Computed values

monoclinic Ga$_2$O$_3$, complex of a Ca substitutional on Ga and the Ga vacancy, on the Ga site with 4 O neighbours at a mean 1.84 Å and the Ga site with 6 O neighbours at a mean 2.00 Å, net spin 1 μB at charge +1 and 2 μB at charge 0 by DD-r2SCAN (remark: the same atoms are lower as another defect; the spin is unsure; may be a broken-symmetry spin state; the host also self-traps holes; from an extrapolated curve; such barriers missed their lab check, and real ones can be far lower) -> classical activation energy for hole capture at charge 0, from the CC diagram 0.06 eV
amorphous indium gallium oxide with an atomic In:Ga ratio of 2:1, In atom (bonded to 5 O; to 6 O without the defect; 2.90 Å from the defect) at an O vacancy holding one H (charge -1; as H on metal; the missing O was bonded to 1 In and 2 Ga; nearest metals Ga at 1.7 Å, Ga at 1.9 Å, In at 1.9 Å, In at 3.2 Å and In at 3.3 Å) by DFT-r2SCAN (remark: not checked against measurements; a learned potential made the glass; it may ionize in a larger cell; metals trap two of the electrons, and in HSE06 such forms are almost never as stable as charge +1; without the cell's charged background, about 0.2 eV higher per unit of positive charge; with the core hole its sign may differ) -> ΔE$_B$(In 1s, initial state) with respect to the pristine-film In average 0.27 eV, initial-state In 1s core-level binding energy shift relative to the same atom in the defect-free structure 0.38 eV
gas-phase dissociative ionization e⁻ + CoCp(PMe3) → Co(PMe3)⁺ + Cp + 2 e⁻ by ωB97M-V//ωB97X-D3(BJ) (remark: not checked against measurements) -> 0 K thermochemical threshold energy 9.08 eV
reaction MoOF$_4$* + Al* → MoOF$_3$* + AlF* on Mo(110) precovered with 14.3 Al per nm², 1.12 nm² cell by harmonic transition-state theory on r2SCAN+rVV10//rev-vdW-DF2 (remark: the same calculation in rev-vdW-DF2 missed its lab check on clean surfaces' barriers; an adsorbed state may be short-lived; it may split as it lands; the saddle has no imaginary mode on a rigid slab; may be too fast, as any rise to the separated fragments isn't counted) -> log10 k$_{fwd}$ (s⁻¹ per site, unit coverages) at 200 °C 1.9, log10 k$_{fwd}$ (s⁻¹ per site, unit coverages) at 300 °C 3.9, log10 k$_{fwd}$ (s⁻¹ per site, unit coverages) at 400 °C 5.2